## Fe16MnTi7Si8 (#225)
r2SCAN, harmonic results
r2SCAN wavenumber of the lowest Γ-point optical phonon (negative when imaginary): 195 cm⁻¹
r2SCAN maximum zone-center phonon frequency without the nonanalytic correction: 456 cm⁻¹
minimum r2SCAN phonon frequency at cell-doubling zone-boundary points (negative if imaginary): 118 cm⁻¹
r2SCAN most negative phonon frequency (0 if no imaginary modes): 0 cm⁻¹
max. phonon freq. (r2SCAN): 456 cm⁻¹
mean phonon wavenumber at the r²SCAN level: 292 cm⁻¹

## AgCdBeInTe4 (I-4)
r2SCAN, harmonic results
r2SCAN wavenumber of the lowest Γ-point optical phonon (negative when imaginary): 43 cm⁻¹
r2SCAN maximum zone-center phonon frequency without the nonanalytic correction: 425 cm⁻¹
minimum r2SCAN phonon frequency at cell-doubling zone-boundary points (negative if imaginary): 30 cm⁻¹
r2SCAN most negative phonon frequency (0 if no imaginary modes): 0 cm⁻¹
largest phonon wavenumber at the r2SCAN level: 433 cm⁻¹
mean phonon wavenumber at the r²SCAN level: 139 cm⁻¹